Ca-Ti co-doped wurtzite AlN with 16.7% Ca and 16.7% Ti on the cation sites, stress-free, one quasi-random Al32Ca8Ti8N48 cell / r²SCAN+rVV10 / theoretical density: 3.323 g/cm^3 / effective polar phonon frequency normal to the c axis: 579 1/cm / effective polar phonon frequency along c: 497 1/cm
HfO$_2$:Zr (Pca2₁, Zr on 75% of cation sites), stress-free, one quasi-random Zr24Hf8O64 cell / r²SCAN+rVV10 / theoretical density: 7.148 g/cm^3 / effective IR-active phonon frequency: 309 1/cm